ωB97M-V//ωB97X-D3(BJ) predicts that the gas-phase dissociation Pt(OH)(acac)⁻ → Pt(acac)⁻ + OH (acac: acetylacetonato) (remark: not checked against measurements) has a reaction energy for dissociation at 0 K of 4.07 eV.
RPBE on rescaled r2SCAN geometries predicts that a freestanding NW (wire axis ∥ [100], D = 1.6 nm) of cubic TiN (Fm-3m) (90-atom Ti45N45 repeat unit) (remark: this method missed its lab check on elements' work functions) has a Φ of 2.70 eV.
r2SCAN+rVV10 predicts that the reaction Zr(OiPr)2* + iPrOH(g) → Zr(OiPr)3* + H* (on O) at a top Zr atom (originally bonded to 6 O) on bare (-111) surface of monoclinic ZrO2 (surface area of 1.33 nm² per cell) (remark: not checked against measurements; a state may be metastable; crowded by its periodic images) has a reaction energy for uptake of the ligand of -0.61 eV.
r2SCAN with a full core hole predicts that an O atom (neighbours Ga at 1.84 Å (which has 4 O), Ga at 1.85 Å (4 O), Zn at 1.98 Å (4 O)) in amorphous In-Ga-Zn-O (In:Ga:Zn = 2:1:2) (no defects, quench #7, broadening = 1 eV, energy calibrated to expt. ZnO peak) (remark: not checked against measurements; a learned potential made the glass) has a height of the only peak in the O K-edge absorption cross-section of 1.45 Mb.
r2SCAN predicts that B on an interfacial Si site (coincidence interface, Si-terminated CoSi2(111) / Ti(0001)) (lowest-energy site, 1 solute per 0.86 nm², 7:12 coincidence of surface cells, 10.9° rotation, Ti strained -2.2% and -2.2%) (remark: an idealized interface, with no sites tried inside the Ti; the partner has distorted; the host has moments that may be an artifact; the interface was relaxed in a higher electronic state) has a r_min(B–Co) measured from the solute of 2.09 Å, a r_min(B–Ti) measured from the solute of 2.28 Å, a r_min(B–Si) measured from the solute of 2.40 Å, a Bader charge of solute B of -0.84 e and a Voronoi cell volume of the B solute of 10.1 Å3.
r2SCAN+rVV10//rev-vdW-DF2 predicts that BOC(CF3)(CHC(CF3)(O)) adsorbed on Ir(100) (remark: the same calculation in rev-vdW-DF2 missed its lab check) has an E_f vs. BH3(g), H2O(g), CH4(g), HF(g) and H2(g) of 5.55 eV.
ωB97M-V//ωB97X-D3(BJ) gives gaseous Fe(dmbd)(CO)3 (name: tricarbonyl(2,3-dimethylbutadiene)iron) a cation relaxation energy (E_relaxed − E_neutral geometry) of -0.68 eV.
HSE06 predicts that a lithium dopant on a magnesium site in cubic MgO (Fm-3m) (charge 0, spin 1/2, about C4v symmetry, nucleus: Li with 6 O at 1.97 to 2.30 Å, part of the defect, 2.3 Å from the atom with the most spin) (remark: HSE06, which gave the structure, may spread the hole too far) has an a_iso(⁷Li) of -5.88 MHz, an axial component b of the ⁷Li hyperfine tensor (A∥ = A_iso + 2b) of 1.86 MHz, a CQ(⁷Li) of -0.03 MHz, a net spin within the atom's Voronoi cell of -0.002 electrons, an integrated s spin density inside the atomic PAW sphere of -0.001 electrons and a p-projected spin magnetization within the atom's PAW sphere of -0.001 electrons.